Ga2SeS (P-3m1) was studied in HSE, where its theoretical layer band gap equals 3.11 eV.